Simulation summary

formula	case	theory	remark	¹⁷O quadrupolar coupling constant C_Q [MHz]
amorphous Ga-Zn-O with Ga:Zn = 2:1	O atom (bonded to 2 Ga and 1 Zn; 2.85 Å from the defect) at an O vacancy holding one H (charge +1; as H on metal; the missing O was bonded to 3 Ga; nearest metals Ga at 1.8 Å, Ga at 1.9 Å, Ga at 2.8 Å, Ga at 3.5 Å and Ga at 3.7 Å)	HSE06 on r²SCAN geometries	such values missed their lab check; a learned potential made the glass; includes a lasting rearrangement of the glass	6.13
amorphous Ga-Zn-O with Ga:Zn = 1:1	O atom (bonded to 2 Ga and 1 Zn at 1.84 to 1.95 Å), pristine, quenched model 6	LAK on r²SCAN geometries	such values missed their lab check; a learned potential made the glass	4.10